DFT results

Calculations on Lu2Ge2O7 (lutetium pyrogermanate) (space group Fd-3m, No. 227) (on the lattice of Lu2Zr2O7) with MACE-MPA-0 (machine-learned potential) yield a Voigt–Reuss–Hill shear modulus of 57.23 GPa, an aggregate Young's modulus Y (VRH) of 138.5 GPa, an elastic constant C11 of 213.0 GPa, an elastic constant C12 of 12.87 GPa, an elastic constant C44 of 38.66 GPa and a Poisson's ratio from the Hill-averaged bulk and shear moduli of 0.210.